First-principles data

[HSE06] BaCo₃Ni₂ [P6/mmm] (remark: doubtful: the cell isn't fully relaxed): magnetization M = 1.12 μB per atom
[PBEsol] TlAgMnSnI6 [R3]: magnetization M = 0.50 μB per atom